First-principles data

Ta(110) with 3.3 Cl per nm² on its terrace, etch step *TaCl3 + *Cl → TaCl4(g) (the Ta is an adatom, and takes Cl from the terrace), 1.23 nm² cell; r2SCAN+rVV10 (remark: not checked against measurements; its electronic state is in doubt; the open-shell product is less sure); E_des(product) 4.52 eV